DFT results

With r²SCAN+rVV10, we obtain for an individual Cr atom on an uncovered TaC(100) substrate a shortest distance to an C atom at the most stable adsorption site of 1.99 angstrom, an adsorption height at the most stable site, measured from the clean surface's topmost atom of 1.93 angstrom, an atoms-in-molecules (AIM) charge at the lowest-energy site of 0.36 e and an adatom local spin magnetic moment, magnitude, by Hirshfeld analysis at the energetically most favourable site of 4.20 Bohr magnetons.